Crystal; Symmetry; System; Method; Remark; Result
LiVRhTl; F-43m; lattice fixed to that of LiTaRhTl; GGA-PBEsol; -; "elastic tensor component C44 28.52 GPa; Voigt-Reuss-Hill Poisson ratio ν_VRH 0.390; longitudinal wave speed cL in a polycrystal 3.830 km s⁻¹; transverse wave speed cT in a polycrystalline solid 1.625 km s⁻¹; Debye temperature derived from elastic moduli 218.2 K"
Sr2TiIrO6; C2/m; -; GGA-PBEsol; -; D(E) averaged from about 0.2 eV below to about 0.2 eV above EF 0.428 states/eV per atom
La3Ni2N6; I4/mmm; -; PET-OMat-S (machine-learned potential); -; "Voigt–Reuss–Hill shear modulus 54.51 GPa; isotropic Young's modulus in the Voigt–Reuss–Hill (VRH) scheme 146.2 GPa; elastic tensor component C11 222.0 GPa; elastic tensor component C12 142.9 GPa; elastic tensor component C13 95.78 GPa; elastic tensor component C33 265.9 GPa"
Ge3Bi2Te6; R-3m; sheared by +1.8% between the [1-100] and [0001] axes; LDA; -; conduction-band effective mass 0.09 m₀
In2Ga4AlSb7; R3m; -; vdW-DF-cx; doubtful: it includes the strain energy of another functional's geometry; formation energy from the elements -0.09 eV/atom
LaPtPd2Ga2; Cmmm; -; r²SCAN; -; "unit cell dimension a 5.630 angstrom; length of lattice vector b 9.750 angstrom; c 4.000 angstrom; mass density 10.38 g/cm3; average nearest-neighbor distance ⟨dNN⟩ 2.688 angstrom; shortest Ga–neighbor distance in the first coordination shell 2.573 angstrom"
SrPdSb2O6; R3; -; vdW-DF2; -; average volume per atom 16.5 Å³ per atom
CsHgAs3O6; R3; -; MACE-MPA-0 (machine-learned potential); -; "Voigt–Reuss–Hill shear modulus 4.28 GPa; isotropic Young's modulus in the Voigt–Reuss–Hill (VRH) scheme 12.09 GPa; elastic tensor component C11 26.50 GPa; elastic tensor component C12 21.37 GPa; elastic tensor component C13 14.99 GPa; elastic tensor component C33 64.02 GPa"
HfNbMn2; P4/mmm; -; MGGAC; -; magnetization M 0.12 μB/atom
CaYSe2; Fd-3m; -; GGA-PBEsol; -; "D(E) averaged from about 0.4 eV below to about 0.4 eV above EF 0.350 states/eV per atom; energy relative to the P4/mmm ordering -2.306 meV per atom"
Sc4SnAsTe2; P2/m; -; PET-OMat-S (machine-learned potential); without LO-TO splitting; highest-frequency Γ mode without LO–TO splitting 228 cm-1
C14H8S6; P21/c; at a pressure of 3 GPa; HSE06+D3(BJ); doubtful: the cell isn't fully relaxed; conduction-band effective mass 1.55 m₀
Hg2ZnSb2; P3m1; (0001) in-plane biaxial strain of -0.5%; GGA-PBEsol; -; "D(E) averaged from about 0.2 eV below to about 0.2 eV above EF 0.400 states/eV per atom; strain-induced change in total energy 0.379 meV per atom; half-trace of the in-plane stress tensor (compression negative) -0.406 GPa"
BaHfS3 (barium hafnium sulfide); R-3; -; TASK; doubtful; direction-averaged hole mass mh (harmonic mean) 0.865 m₀
WAs2 (tungsten diarsenide); C2/m; -; SCAN; -; D(E) averaged from about 0.2 eV below to about 0.2 eV above EF 0.316 states/eV per atom
ordered TiNi2In0.5Ga0.5; P4/mmm; -; GGA-PBEsol; -; bulk modulus B 167 GPa
Y3AuIn5; P-62m; -; PBEsol+SOC; -; D(E) averaged from about 0.2 eV below to about 0.2 eV above EF 0.456 states/eV per atom
SrB2O4 (strontium metaborate); Cccm; -; GGA-PBEsol; -; conduction-band effective mass 0.83 m₀
Al3Te2Se2; C2/m; -0.75% biaxial strain in the (100) plane; PBEsol+D4; -; average volume per atom 22.1 Å³ per atom
Cd2Zn5S7; R3m; -; MACE-MPA-0 (machine-learned potential); without LO-TO splitting; highest-frequency Γ mode without LO–TO splitting 320 cm-1
C16H2Br2F10N4; P-1; at a pressure of 6 GPa; AM05; -; direction-averaged hole mass mh (harmonic mean) 1.917 m₀
PdF3 (palladium trifluoride); R-3c; biaxially strained by +3.6% in the (10-10) plane, cell otherwise fixed; GGA-PBEsol; -; theoretical band gap Eg 0.00 eV
VFeNi2; P4/mmm; (001) in-plane biaxial strain of -0.5%; PBEsol+SOC; doubtful; magnetization M 0.22 μB/atom
NaClF; I4/mmm; -; B1WC; -; theoretical direct gap Eg,dir 3.680 eV